Simulation summary

aqueous species GeOF2²⁻, trigonal pyramidal, S = 0 by ωB97M-V/SMD//B3LYP-D4 with no outer waters -> HOMO energy -7.611 eV, LUMO energy (may be a diffuse state) 1.620 eV, continuum solvation energy -966.4 kJ/mol, dipole moment (about the center of mass) 6.02 D
aqueous species WO2(H2SiO4)(H3SiO4)(OH)(H2O)²⁻, distorted octahedral, singlet, ligand bound by 2 O, protonated at O ×5; ligand, in any protonation state: silicate by ωB97M-V/SMD//B3LYP-D4 with no outer waters -> HOMO energy -9.801 eV, LUMO energy (may be a diffuse state) 0.681 eV, continuum solvation energy -835.0 kJ/mol, dipole moment (about the center of mass) 9.04 D